Simulation summary

Calculations on Cd3Mg2O6Zn [Cm] with GGA-PBE yield a mean distance from Zn to its 4 nearest neighbours of 2.034 Å and a mean distance from Cd to its 4 nearest neighbours of 2.222 Å.